First-principles data

Compound; Symmetry; Method; Volume [Å³ per atom]
monoclinic CrInZn2S5; Cm, monoclinic; r2SCAN+rVV10; 20
trigonal V2TiN3; P-3m1, trigonal; r2SCAN meta-GGA; 9